DFT results

Si(100)-(2×1), with one H on each dimer atom, surface Si atom (bonded to 3 Si, and to Si of the adsorbate; level with the adsorbate-free surface's top heavy atom) beside the adsorbed product of the step Si-H* + SiPh(OMe)3 → Si-SiPh(OMe)2* + MeOH, coverage 0.85 per nm² / PBEsol ΔSCF on r²SCAN+rVV10 geometries (remark: its lab check passed, but had no case like this; the product may have lower forms) / Si 2p3/2 BE (vs. E$_{vac}$ of the adsorbate-free surface, one-point calibration to experiment) 103.94 eV / XPS chemical shift of Si 2p3/2 from the substrate component -0.05 eV
bare (010) surface of NiSi (space group Pnma, b < a and b < c), surface Si atom (bonded to 5 Ni and Si, and to N of the adsorbate; 1.6 Å below the adsorbate-free surface's top heavy atom) beside reacted NF3 (split into N (on Ni and Si) and 3 × F (on Si)), surface concentration Γ = 0.89 nm⁻² / RPBE ΔSCF on r²SCAN+rVV10 geometries (remark: its lab check passed, but had no case like this; the thin slab distorts; the surface is metastable, as it has a lower form; other products may be lower) / Si 2p3/2 core-level binding energy (CLBE, Fermi-level reference, aligned to one measured peak) 99.90 eV / XPS chemical shift of Si 2p3/2 from the substrate component 0.23 eV
dehydrated a-SiO$_{2}$ surface carrying free OH groups (1.4 per nm²) alongside strained, exposed Si atoms, surface Si atom (bonded to 3 O, and to N of the adsorbate; 1.0 Å below the adsorbate-free surface's top heavy atom) beside reacted trisilylamine (split into H6NSi2 (on Si) and SiH3 (on O)), surface concentration Γ = 0.69 nm⁻² / r²SCAN ΔSCF on r²SCAN+rVV10 geometries (remark: its lab check passed, but had no case like this; one small patch, and a learned potential made the glass; the surface is metastable, as it has a lower form; other products may be lower) / Si 2p3/2 BE (vs. E$_{vac}$ of the adsorbate-free surface, one-point calibration to experiment) 108.75 eV / XPS chemical shift of Si 2p3/2 from the substrate component -0.06 eV / initial-state Si 2p3/2 chemical shift referenced to the substrate signal 0.11 eV / final-state component of the Si 2p3/2 CLS (referenced to the substrate line) -0.17 eV